Simulation summary

| formula | case | method | remark | q_Bader(He) [e] | Δr_max of the host atoms [Å] | glass deformation energy E_def [eV] |
|---|---|---|---|---|---|---|
| organosilicate glass (SiCOH) with two methyl groups to three Si (modelled as Si27C18O45H54) | one He atom, at one cell's bottleneck, centred 2.15 Å from the nearest atom of the undisturbed glass, closest contact He to H 2.47 Å, at the transition state | r2SCAN+rVV10 | the glass is a bond-switching model; the gas only turns or shifts at the saddle; a lower path may be missing | -0.01 | 1.33 | 0.07 |
| non-crystalline SiO2 | one He atom, site of lowest insertion energy in one supercell, nearest atom of the unperturbed glass 3.23 Å from its center, tightest contact He–O 3.23 Å, thermal motion neglected | r2SCAN+rVV10 | a learned potential made the glass | 0.00 | 0.02 | 0.00 |